Simulation summary

When the Sn_Hf–Nᵢ pair in baddeleyite-type hafnia (charge +2, spin 1/2, about C1 symmetry, nucleus: Hf with 7 O at 2.06 to 2.27 Å and 1 N at 2.38 Å, 2.38 Å from the atom with the most spin) is calculated with hybrid DFT (HSE06) (remark: the isotropic part lacks core polarization), the isotropic component of the ¹⁷⁷Hf hyperfine tensor is -8.77 MHz and the dipolar ¹⁷⁷Hf hyperfine coupling constant T (A∥ = a_iso + 2T) is -0.68 MHz.

When the reaction O-Zr(C5H5)(NMe2)2* + O3 → O-Zr(C5H5)(NMe2)(NMeCH2-OOOH)* (oxidant's insertion; following O-H* + ZrCp(NMe2)3 → O-Zr(C5H5)(NMe2)2* + HNMe2; the grafted Zr is bonded to one O of the surface) on α-cristobalite SiO2(101) with 4.9 single silanols per nm² (1.63 nm² cell) is calculated with r²SCAN+rVV10, the ZPE contribution to the saddle-point energy relative to the separated reactants is -0.03 eV and the ZPE(product) − ZPE(separated reactants) is 0.15 eV.

We ran DFT (r2SCAN) on Heᵢ in titanium monocarbide (TiC) [Fm3̄m] (He displaces one C atom and takes its lattice site, in equilibrium with He at 1 bar, neglecting compound formation) (remark: not checked against measurements) and found that its log₁₀ c_eq (dissolved He atoms per host atom, T = 100 °C) is -71.7, its log₁₀ c_eq (dissolved He atoms per host atom, T = 400 °C) is -41.9 and its log₁₀ c_eq (dissolved He atoms per host atom, T = 800 °C) is -28.0.

When Ru at the coincidence interface of Cu(111) with W(110) (one solute atom per 1.11 nm², matched at 10:8 surface cells, rotated by 5.3°, W strained by -0.3% and -2.3%) is calculated with DFT (r2SCAN) (remark: not checked against measurements; an idealized interface, with no sites tried inside the W; the conductor would break within itself first), the E_seg,FS (solute, bulk Cu substitutional site to Cu fracture surface, negative if bound) is 0.13 eV.

When adsorbed CH₃CHCH on θ-CuAl₂(101) with mixed Al/Cu termination is calculated with rev-vdW-DF2, the q_Bader(ads) is -0.74 e, the ΔΦ upon adsorption (1 adsorbate per 1.41 nm²) is -0.32 eV and the highest harmonic wavenumber of the adsorbate is 3021 cm⁻¹.

We ran DD-RSH-CAM on H_O in trigonal yttrium oxyfluoride (remark: this charge state isn't settled) and found that its shortest H–Y bond length, q = -5 is 2.23 Å and its displacement of H from the lattice site in charge state -5 is 1.83 Å.

We ran DFT (r2SCAN) on the C_Si–Ga_Si pair in 4H-silicon carbide (4H host, defect with charge -1 and Cs point-group symmetry) and found that its average C–C bond length over 3 bonds to the defect C is 1.666 Å and its total magnetic moment (spin contribution) is 0 Bohr magnetons.

We ran HSE06 on r²SCAN geometries on an O atom (bonded to 2 Ga and 1 Zn; 3.06 Å from the defect) at interstitial H (charge -1; as a hydroxyl; nearest metals Ga at 2.4 Å, Zn at 2.5 Å, Zn at 2.7 Å, Ga at 3.2 Å and Ga at 3.2 Å) in amorphous Ga-Zn oxide (Ga:Zn = 2:1) (remark: such values missed their lab check; a learned potential made the glass; metals trap two of the electrons) and found that its electric quadrupole coupling constant C_Q of the O-17 nucleus is 4.66 MHz.

When Crᵢ in InAl₃As₄ [P4̄3m] (alloy with an ordered atomic arrangement) is calculated with DFT (r2SCAN) (remark: a lower state may be missing), the N_unpaired (q = +2) is 4, the N_unpaired (q = +1) is 5, the Cr site-projected magnetic moment inside the PAW augmentation sphere, defect charge +2 is 3.32 Bohr magnetons and the Cr site-projected magnetic moment inside the PAW augmentation sphere, defect charge +1 is 3.59 Bohr magnetons.

We ran RPBE//r²SCAN+rVV10 on the reaction In(PEt3)* + 3 F* → In vacancy + InF3(PEt3)(g) at a top In atom (originally bonded to 6 F) on InF₃(011̄2) facet (periodic surface cell, 1.17 nm² in area) (remark: not checked against measurements) and found that its energy cost of releasing the etch product from the surface into the gas phase is 2.29 eV.

When substitutional Sn on the Zr site at a prismatic ⟨a⟩ edge dislocation in zirconium (Zr) [P6₃/mmc] (Burgers vector b = 1/3⟨11-20⟩, dislocation line ∥ [0001], glide plane (11̄00), defect spacing along the line 10.2 Å) is calculated with DFT (PBEsol), the shortest interatomic distance to Sn in the bulk crystal is 3.13 Å and the Löwdin partial charge of Sn in bulk material is -0.40 e.

When an In atom (bonded to 6 O; 3.68 Å from the defect) at an O vacancy holding one H (charge -1; as H on metal; the missing O was bonded to 3 In; nearest metals In at 1.8 Å, In at 2.2 Å, In at 2.2 Å, In at 2.9 Å and In at 3.6 Å) in amorphous oxide with a metal composition of In:Ga:Zn = 10:1:1 is calculated with HSE06 on r²SCAN geometries (remark: such values missed their lab check, which had only other elements; a learned potential made the glass; it may ionize in a larger cell; metals trap two of the electrons, and in HSE06 such forms are almost never as stable as charge +1), the ¹¹⁵In C_Q is -237 MHz.

We ran HSE06+D3(BJ) on a near-interfacial O_i defect in the a-HfO₂/single-layer MoS₂ heterostructure (0.1 Å into the monolayer MoS2 from interface 2, bonded to 3 Hf at charge +2, bonded to 3 Hf at charge -2) (remark: one site in one model; the defect moves or rebonds away from this site) and found that its spin-only total magnetic moment of the supercell, charge state 0 is 0.00 Bohr magnetons, its d(O–Hf), shortest bond of the O atom, q = 0 is 2.090 Å and its IAO partial charge on O (charge state 0) is -0.79 e.

When ZrO₂:(Mg,W) in the polar Pca2₁ phase, on 3.12% and 3.12% of cation sites respectively (unstressed, one Zr₃₀MgWO₆₄ SQS, uniform polarization inversion, SA-type oxygen displacement across the cation planes, Pbcm structure on the path) is calculated with r²SCAN+rVV10 (remark: not checked against measurements), the ferroelectric switching barrier is 128.3 meV per formula unit, the ΔE between final and initial polarization states, E_final − E_initial, with dopants kept on their original sites is -1.3 meV per formula unit and the P_sp (half the switching charge along c) is 67.9 μC cm⁻².

When the band of the umbrella of CH3 bonded to N (mixed with the antisymmetric deformation of CH3 bonded to Si; 2 modes per cell) at the reacting site after the step SiMe3(NMe2) → SiMe3* + NMe2* on bare buckled-dimer Si(100)-p(2×2) surface (computational cell 1.2 nm² in area) is calculated with r²SCAN+rVV10 (remark: not checked against measurements; the product may have lower forms), the absolute IR intensity A per cell (E-field perpendicular to the surface) is 2.5 km/mol.

When the S_C–S_C pair in carbon (C) [Fd3̄m] (charge -1, spin 1/2, about Cs symmetry, nucleus: S with 6 C at 1.66 to 2.10 Å and 1 S at 2.35 Å, part of the defect and with the most spin) is calculated with hybrid DFT (HSE06), the C_Q(³³S) is 32.1 MHz, the asymmetry parameter η is 0.35, the N↑ − N↓ in the atom's Voronoi cell is 0.284 electrons, the spin-up minus spin-down s occupation in the atom's PAW sphere is 0.047 electrons, the integrated p spin density inside the atomic PAW sphere is 0.137 electrons and the N_d↑ − N_d↓ in the atom's PAW sphere is 0.064 electrons.

We ran hybrid DFT (HSE06) on a vacant O site near the interface of orthorhombic-phase Hf₀.₅Zr₀.₅O₂(100) on amorphous Al₂O₃ (site in the amorphous Al₂O₃ film, 4.2 Å off interface 1, CN = 3 (Al)) (remark: one site in one model; a metastable level; this method missed its lab check; includes rebonding) and found that its vertical level for charge +1 → 0 above the VBM of orthorhombic Hf₀.₅Zr₀.₅O₂ is 5.26 eV, its ionic relaxation energy in charge state 0 after a vertical transition from charge state +1 is 1.65 eV, its vertical level for charge 0 → +1 above the VBM of orthorhombic Hf₀.₅Zr₀.₅O₂ is 1.47 eV, its ionic relaxation energy in charge state +1 after a vertical transition from charge state 0 is 2.14 eV and its configuration coordinate displacement ΔQ for the +1/0 transition is 7.0 amu^½ Å.

When the Ga_Al–Mg_Al pair in aluminum nitride (AlN) (charge 0, spin 1/2, about Cs symmetry, nucleus: N with 4 Al at 1.89 to 1.90 Å, 2.9 Å from the atom with the most spin, mean of 2 alike) is calculated with DD-PBE0 on HSE06 geometries, the isotropic ¹⁴N hfcc is 2.63 MHz, the nitrogen-14 anisotropic hyperfine parameter (A∥ − a)/2 is 3.06 MHz, the ¹⁴N quadrupole coupling constant e²qQ/h is 0.34 MHz and the N↑ − N↓ in the atom's Voronoi cell is 0.054 electrons.

When a w-AlN(0001) capacitor (W(110) electrodes, shorted, V = 0) (8 cation planes thick, bcc W strained to fit the film, abrupt single-domain model, polarized from bottom to top, with one N vacancy in the layer of cation plane 3 from the bottom, one per 42 Å², neutral cell, planes counted from the interface that the polarization points away from) is calculated with r²SCAN+rVV10 (remark: not checked against measurements), the change in band position relative to the Fermi level in cation plane 1 on introducing the defect is -0.17 eV, the change in band position relative to the Fermi level in cation plane 2 on introducing the defect is -0.87 eV, the change in band position relative to the Fermi level in cation plane 3 on introducing the defect is -1.48 eV, the change in band position relative to the Fermi level in cation plane 4 on introducing the defect is -1.08 eV, the change in band position relative to the Fermi level in cation plane 5 on introducing the defect is -0.81 eV and the change in band position relative to the Fermi level in cation plane 6 on introducing the defect is -0.55 eV.

We ran LAK on r²SCAN geometries on a Ga atom (bonded to 5 O; to 6 O without the defect; 3.50 Å from the defect) at interstitial H (charge -1; as a hydroxyl; nearest metals Zn at 2.2 Å, Zn at 2.5 Å, Ga at 2.7 Å, Ga at 2.8 Å and Ga at 3.0 Å) in amorphous gallium zinc oxide with an atomic Ga:Zn ratio of 1:1 (remark: such values missed their lab check; a learned potential made the glass; metals trap two of the electrons) and found that its ⁷¹Ga C_Q is 15.1 MHz.

When (0001)-oriented wurtzite ZnO between short-circuited titanium-terminated TiC(111) electrodes (film: 8 cation layers, single domain, electrodes: rock-salt TiC strained to film) is calculated with r²SCAN+rVV10 (remark: not checked against measurements), the minimum in-plane principal strain applied to the electrode to match the film (positive for tension) is 5.7 % and the upper principal value of the electrode's lattice-mismatch strain when fitted to the film (positive if stretched) is 5.7 %.

We ran LAK with a full core hole on r²SCAN geometries on an O atom (neighbours Ga at 1.86 Å (which has 4 O), Zn at 1.99 Å (5 O), Zn at 2.06 Å (5 O), In at 2.34 Å (6 O)) in reduced-density amorphous InGaZnO₄ (ρ = 5.24 g cm⁻³) (defect-free, melt-quenched sample 5, broadened by 1 eV, energy scale aligned to the experimental peak of ZnO) (remark: such values missed their lab check; a learned potential made the glass) and found that its photon energy at which the O K-edge absorption cross section first reaches 0.25 Mb is 532.16 eV, its centroid energy of the O K-edge absorption spectrum between 528 and 548 eV is 538.54 eV, its X-ray absorption peak energy E_p (O K edge, 1st of 2 peaks) is 534.6 eV and its O K-edge absorption peak energy (2nd of 2 peaks) is 538.7 eV.

When Mg on Al's site next to interstitial H in θ-Al2O3 [C2/m] (charge -1, spin 1/2, on the Al site with 6 O at a mean 1.93 Å, about C1 symmetry, nucleus: Al with 4 O at 1.77 to 1.79 Å and 1 H at 1.99 Å, 1.99 Å from the atom with the most spin) is calculated with r²SCAN on HSE06 geometries (remark: this charge is never the stable one; the isotropic part lacks core polarization), the a_iso(²⁷Al) is 19.8 MHz and the axial part b of the aluminum-27 hyperfine interaction (A∥ = A_iso + 2b) is 8.25 MHz.

We ran PW6B95-D3(BJ)//ωB97X-D3(BJ) on the reactant complex of the gas-phase protolysis HfI4 + (CH3)3CNH2 → Hf((CH3)3CNH)I3 + HI (singlet) (remark: not checked against measurements) and found that its enthalpy at 298 K with respect to the infinitely separated reactants is -88.6 kJ/mol.